transition-state theory on HSE06-D3(BJ)//r2SCAN+rVV10 run on amorphous HfO2 with 6.7 OH per nm², tetraisopropoxohafnium adsorbed on a full inhibitor layer of aniline (bound by aniline + OH* → C6H6N* + H2O; 4.2 per nm²), less one molecule per cell,, 1.19 nm² cell (remark: not checked against measurements; crowded by its periodic images; one patch of a glass that a learned potential made; with estimated vibrations) finished: Arrhenius desorption activation energy of the intact molecule at 250 °C = 1.04 eV, log10 of the first-order rate constant for molecular desorption in s⁻¹ at 150 °C = 7.5, log10 of the first-order rate constant for molecular desorption in s⁻¹ at 250 °C = 9.9, log10 of the first-order rate constant for molecular desorption in s⁻¹ at 350 °C = 11.5
r2SCAN+rVV10 run on clean TiN(100) surface, full inhibitor layer of 1-hexene (bound by BuCHCH2 → C6H11* + ½ H2), 1.78 nm² surface unit cell, packing density 3.4 molecules/nm² (remark: its electronic state is in doubt; the full layer is unfavourable at 200 °C and 100 Pa; this layer may not form) finished: largest pinhole diameter after desorption of the least strongly bound molecule = 1.9 Å, projected vdW area of the molecules per unit surface area, overlaps counted once = 0.97, maximum pinhole diameter = 0.5 Å, mean thickness of the molecular layer, from the surface to each molecule's top atom = 6.2 Å